First-principles data

formula & space group & functional & result \\
\hline
Sc$_4$SiTeSe$_2$ & P2/m & r2SCAN & calculated bandgap 0.00 eV \\
Zr5Fe2Bi & I4/mcm & r2SCAN & cell volume per atom 20.8 Å³/atom \\
La$_6$Bi$_5$Te & C2/m & r2SCAN+rVV10 & mean energy of the filled bismuth 6p states measured from the Fermi level -2.18 eV; n(Te 5s) per atom summed over filled states 1.6; mean energy of the filled tellurium 5s states measured from the Fermi level -11.94 eV; n(Te 5p) per atom summed over filled states 4.5; mean energy of the filled tellurium 5p states measured from the Fermi level -3.71 eV \\
SrP$_6$N$_{12}$H$_4$ & Fmm2 & r2SCAN & calculated smallest direct band-gap energy E$_g$,dir 5.32 eV \\
TlFeMo$_2$O$_8$ & Pnma & r2SCAN+U & elastic shear modulus 21.2 GPa; modulus of elasticity in tension 51.0 GPa; Poisson's ratio ν 0.20; density 5.10 g/cm^3; bulk modulus −V(∂P/∂V) 24.5 GPa; A^U 1.9 \\
DyNiGa$_2$ & Cmcm & r2SCAN & ω$_p$ 4.01 eV; square root of the mean-square Fermi velocity 5.40 ×10⁵ m/s; resistivity–mean free path product (ρλ) 17.4 ×10⁻¹⁶ Ω m²; minimum plasma energy ħω_p 3.21 eV; largest intraband plasma frequency 4.87 eV; best-axis ρλ 11.8 ×10⁻¹⁶ Ω m² \\
C6H7ClO4S & P212121 & r2SCAN+SOC & valence-band spin splitting Δ$_v$ 0.00 meV; conduction-band spin splitting 0.00 meV \\
Li$_2$ScNpSe$_4$ & P2/m & r2SCAN shifted to the HSE06 gap & principal refractive index at 589 nm (axis close to the bc-plane normal) 2.56; refractive index (589 nm, 7° from c) 3.11; index of refraction for b-polarized light (589 nm) 3.47 \\
Hf3TaN & Pm-3m & r2SCAN & elastic shear modulus 102 GPa; modulus of elasticity in tension 257 GPa; Poisson's ratio ν 0.26; density 13.9 g/cm^3; bulk modulus −V(∂P/∂V) 176 GPa; A^U 0.23 \\
BaScBS$_4$ & P2$_1$/m & r2SCAN & pressure coefficient of the band gap dE_g/dP -3.3 meV/GPa; calculated volume deformation potential of the band gap a$_V$ 0.17 eV; calculated logarithmic volume derivative of the minimum direct bandgap -0.66 eV; bulk modulus −V(∂P/∂V) 50.6 GPa \\
Mg$_2$PdO$_4$ & Imma & r2SCAN & elastic shear modulus 63.9 GPa; modulus of elasticity in tension 168 GPa; Poisson's ratio ν 0.32; density 4.77 g/cm^3; bulk modulus −V(∂P/∂V) 152 GPa; A^U 0.65 \\
Ag3PtF8 & C222 & r2SCAN & μ$_{0M}$ 0.055 T; Fermi-level spin polarization -85 % \\